Compound & Symmetry & Case & Method & Remark & Substitution energy [eV] \\
\hline
RuCa2Si2 & C2/m & point defect Ge_{Si} (3-fold site), 1 in every 12 substituted & r2SCAN & - & 0.18 \\
orthorhombic magnesium metasilicate perovskite & - & point defect S_{O} (4-fold site), 1 in every 24 substituted & PBEsol+D3(BJ) & doubtful: it includes the strain energy of another functional's geometry & 6.14 \\